Compound & Space group & System & Method & Remark & Result \\
\hline
InGa$_{2}$Al$_{3}$N$_{6}$ & #156 & -1.6% equibiaxial strain in (10$\bar{1}$0) & PBE0 & - & theoretical E$_{g}$^dir 3.202 eV \\
ordered Sn$_{0.4}$Ge$_{0.2}$Si$_{0.4}$ & #44 & - & r2SCAN & - & V/N 26.1 Å³/atom \\
TaW & #65 & -1.2% equibiaxial strain in (001) & PET-OMat-S (machine-learned potential) & - & E(ε) − E(0) 4.699 meV/atom; mean biaxial stress (tension positive) -3.722 GPa \\
GdH$_{3}$O$_{3}$ & #176 & +0.5% equibiaxial strain in (0001) & MACE-MPA-0 (machine-learned potential) & - & E(ε) − E(0) 0.106 meV/atom; mean biaxial stress (tension positive) 0.396 GPa \\
IrCo & #6 & - & optB88-vdW & - & net magnetization 0.79 μ_B/atom \\
ordered Sn$_{0.25}$Ge$_{0.125}$Si$_{0.625}$ & #35 & - & GFN1-xTB (tight binding) & without LO-TO splitting & highest Γ-point phonon frequency 467 cm^-1 \\
TiPdSi$_{2}$ & #11 & (100) in-plane biaxial strain of +2.4%, no out-of-plane cell relaxation & PBEsol & - & density of states within about 0.2 eV of the Fermi energy 0.344 states/eV per atom; E(ε) − E(0) 15.54 meV/atom; mean biaxial stress (tension positive) 6.827 GPa \\
Ta$_{2}$NbC$_{2}$Si & #107 & - & MACE-MPA-0 (machine-learned potential) & - & formation energy per atom -0.32 eV per atom \\
PbSnO$_{2}$ & - & freestanding sheet, +0.8% equibiaxial in-plane strain & LDA & - & ionization potential (IP) 4.82 eV \\
SnWO$_{5}$ & #8 & +1.5% equibiaxial strain in (001) & PBEsol & - & m$_{e}$* 1.63 mₑ \\
dolomite-type SrB$_{2}$SnO$_{6}$ & - & +3% equibiaxial strain in (0001) & PBE & - & E(ε) − E(0) 14.86 meV/atom; mean biaxial stress (tension positive) 6.593 GPa \\
YB$_{6}$ & #221 & - & revTPSS & - & V/N 9.7 Å³/atom \\